Calculated properties

compound, symmetry, case, theory, remark, defect formation energy [eV]
orthorhombic Pt2Pd5Al, Pbam, "neutral Pt vacancy defect (Vac_Pt), 32-atom cell, from the pure elements", DFT (PBEsol), -, 1.55
tetragonal CaY3Ag4, P4/mmm, "neutral native Y interstitial (Y_i), 32-atom cell, from the pure elements", r2SCAN meta-GGA, -, 3.15
monoclinic Sc2Ta3C4, C2/m, "neutral Sc vacancy defect (Vac_Sc), 27-atom cell, from the pure elements", AM05, doubtful: it includes the strain energy of another functional's geometry, 5.25
Sc6As5Te, C2/m, "neutral Te-on-As antisite (site 1 of 3), 36-atom cell, from the pure elements", HSE06 hybrid DFT, doubtful: it includes the strain energy of another functional's geometry, 0.63
ZrTa4C5, I4/mmm, "neutral Zr vacancy, 50-atom cell, from the pure elements", MACE-MPA-0 (machine-learned potential), -, 5.62
rhombohedral Hf3Ru4Al, R-3m, "neutral Ru vacancy defect (Vac_Ru) (8-fold site), 32-atom cell, from the pure elements", PET-OMAD-S (machine-learned potential), -, 2.26
TaNbMoP3, Cm, "neutral Ta-on-Mo antisite, 36-atom cell, from the pure elements", vdW-DF3-opt1, doubtful: it includes the strain energy of another functional's geometry, -0.70
triclinic calcium carbonate, P-1, "neutral native C interstitial (C_i), 30-atom cell, from the pure elements", r2SCAN+D3(BJ), -, 4.12